Crystal  Space group  Case  Functional  Remark  Result
monoclinic HfO2  -  defect pair of Ca incorporated on the Hf sublattice and interstitial H, in the q = -1 charge state  r2SCAN meta-GGA  such values missed their lab check  initial-state shift in O 1s core-electron binding energy (ΔCEBE) from its perfect-crystal value, for a single atom 1.4 Å from the defect center 0.67 eV; initial-state shift in O 1s core-electron binding energy (ΔCEBE) from its perfect-crystal value, for a single atom 1.7 Å from the defect center -0.54 eV; initial-state shift in O 1s core-electron binding energy (ΔCEBE) from its perfect-crystal value, for a single atom 2.4 Å from the defect center -0.64 eV; initial-state shift in O 1s core-electron binding energy (ΔCEBE) from its perfect-crystal value, for a single atom 2.6 Å from the defect center -0.50 eV; initial-state shift in O 1s core-electron binding energy (ΔCEBE) from its perfect-crystal value, for a single atom 2.7 Å from the defect center -0.62 eV; initial-state shift in O 1s core-electron binding energy (ΔCEBE) from its perfect-crystal value, for a single atom 3.1 Å from the defect center -0.67 eV
HfZrO4  Pc, No. 7  defect pair of C incorporated on the O sublattice and La incorporated on the Hf sublattice, polar orthorhombic, layer-by-layer Hf/Zr ordering on (001), defect charge +1, O site (nearest neighbors: 2 Hf at 2.12–2.24 Å, 2 Zr at 2.15–2.26 Å)  r2SCAN meta-GGA  such values missed their lab check  initial-state shift in O 1s core-electron binding energy (ΔCEBE) from its perfect-crystal value, for a single atom 4.6 Å from the defect center 0.41 eV; initial-state shift in O 1s core-electron binding energy (ΔCEBE) from its perfect-crystal value, for a single atom 5.0 Å from the defect center 0.43 eV